Computed values

compound; symmetry; system; method; remark; result
orthorhombic ScCoP; Pnma; neutral interstitial H atom (H(i)), 24-site supercell; optB88-vdW; -; density of states within about 0.4 eV of the Fermi level 0.660 states/eV per atom
triclinic CaTl2Br4; P-1; neutral interstitial H atom (H(i)), 35-site supercell; LDA; doubtful: the moment doesn't fit the electron count, so bands are partly filled on this k-mesh; "calculated widest gap near the Fermi level 2.986 eV; calculated gap between filled and empty levels 0.000 eV"
tetragonal CaCu4Si3; P4/mmm; substitutional Pb on the Si site (Pb(Si)) (5-fold site), 1 in every 12 substituted; PBEsol; -; density of states within about 0.4 eV of the Fermi level 0.344 states/eV per atom
monoclinic ordered Fr4HgAs1.5P0.5; Pm; -; HSE06; -; volume 50.1 Å³ per atom